Calculated properties

- cubic InP (F-43m, No. 216), Bi-for-In substitution, charge +2, atom: In with 4 P at 2.54 to 2.62 Å, 4.2 Å from the defect: r2SCAN net Bader charge on In in the ground state 0.82 e, shift in the QTAIM atomic charge of In from its value in the defect-free crystal 0.00 e